Calculated properties

Formula & Case & Functional & Spin population summed over all Al atoms [electrons] & Spin population summed over all N atoms [electrons] & Spin population summed over all O atoms [electrons] \\
\hline
α-aluminium oxide & N at an interstitial site, charge state 0, total spin 1/2, approximate point group C1 & PBEsol on HSE06 geometries & 0.05 & 0.44 & 0.51 \\